First-principles data

| Compound | Space group | Functional | Result |
|---|---|---|---|
| TaHf5C6 | C2/m, no. 12 | r2SCAN meta-GGA | minimum Ta–C interatomic distance 2.27 Å; minimum Hf–C interatomic distance 2.30 Å |
| InTaOBr2Cl2 | C2 | r2SCAN+rVV10 | minimum Ta–O interatomic distance 1.85 Å; minimum Ta–Cl interatomic distance 2.38 Å; minimum Ta–Br interatomic distance 2.55 Å; minimum In–Cl interatomic distance 3.21 Å |
| Ga6CuSb7Te8Cl24 | P-1, no. 2 | r2SCAN+rVV10 | minimum Ga–Cl interatomic distance 2.15 Å; minimum Cu–Cl interatomic distance 2.16 Å; minimum Sb–Te interatomic distance 2.87 Å |
| TaIrO4 | I4_1md, no. 109 | r2SCAN meta-GGA | minimum Ta–O interatomic distance 1.92 Å; minimum Ir–O interatomic distance 1.99 Å |
| hexavanadium tridecaoxide (V6O13) | C2/m, no. 12 | r2SCAN meta-GGA | minimum V–O interatomic distance 1.64 Å |
| PdAlTe4 | C2/m | r2SCAN+rVV10 | minimum Pd–Te interatomic distance 2.69 Å; minimum Al–Te interatomic distance 2.76 Å |
| Sn2Cd2As3P | C2, no. 5 | r2SCAN+rVV10 | minimum Sn–P interatomic distance 2.53 Å; minimum Cd–P interatomic distance 2.56 Å; minimum Sn–As interatomic distance 2.61 Å |
| Sr3Ta2O8 | C2/c | r2SCAN meta-GGA | minimum Ta–O interatomic distance 1.88 Å; minimum Sr–O interatomic distance 2.38 Å |
| zinc oxysulphate (Zn3O(SO4)2) | Cmcm, no. 63 | r2SCAN meta-GGA | minimum S–O interatomic distance 1.47 Å; minimum Zn–O interatomic distance 1.90 Å |
| rock-salt holmium monophosphide | - | r2SCAN meta-GGA | minimum Ho–P interatomic distance 2.82 Å |
| wolframite-type scandium orthoniobate | P2/c, no. 13 | r2SCAN meta-GGA | minimum Nb–O interatomic distance 1.88 Å; minimum Sc–O interatomic distance 2.06 Å |
| Ta2Se3S | P-1 | r2SCAN+rVV10 | minimum Ta–S interatomic distance 2.46 Å; minimum Ta–Se interatomic distance 2.58 Å |
| Ca2Sr2P2O | I4/mmm, no. 139 | r2SCAN meta-GGA | minimum Ca–O interatomic distance 2.28 Å; minimum Sr–O interatomic distance 2.71 Å; minimum Ca–P interatomic distance 3.08 Å |
| WAs2 | C2/m | r2SCAN meta-GGA | closest As–As contact distance 2.43 Å; minimum W–As interatomic distance 2.58 Å |
| Hf2ON2 | I4/mmm, no. 139 | r2SCAN meta-GGA | minimum Hf–O interatomic distance 1.94 Å; minimum Hf–N interatomic distance 2.14 Å |
| In2Ba3F12 | P4/mbm, no. 127 | r2SCAN meta-GGA | minimum In–F interatomic distance 2.11 Å; minimum Ba–F interatomic distance 2.66 Å |
| In2EuP2 | P6_3/mmc, no. 194 | r2SCAN+rVV10 | minimum In–P interatomic distance 2.62 Å; minimum Eu–P interatomic distance 2.99 Å |
| MnBaS2 | Cmcm, no. 63 | r2SCAN+rVV10 | minimum Mn–S interatomic distance 2.35 Å; minimum Ba–S interatomic distance 3.19 Å |
| V2TaO6 | P4_2/mnm, no. 136 | r2SCAN meta-GGA | minimum V–O interatomic distance 1.94 Å; minimum Ta–O interatomic distance 1.98 Å |
| MnMg2BiO6 | R3, no. 146 | r2SCAN meta-GGA | minimum Mn–O interatomic distance 1.89 Å; minimum Mg–O interatomic distance 2.01 Å; minimum Bi–O interatomic distance 2.16 Å |
| CdI | P-3m1, no. 164 | r2SCAN+rVV10 | closest Cd–Cd contact distance 2.66 Å; minimum Cd–I interatomic distance 2.96 Å |
| RuY3I3 | P2_1/m, no. 11 | r2SCAN+rVV10 | minimum Y–Ru interatomic distance 2.70 Å; minimum Y–I interatomic distance 3.11 Å |
| GaMg2AgS4 | I-42m, no. 121 | r2SCAN meta-GGA | minimum Ga–S interatomic distance 2.28 Å; minimum Mg–S interatomic distance 2.45 Å; minimum Ag–S interatomic distance 2.57 Å |
| TaInSe2 | P-6m2, no. 187 | r2SCAN meta-GGA | minimum Ta–Se interatomic distance 2.59 Å; minimum In–Se interatomic distance 3.01 Å |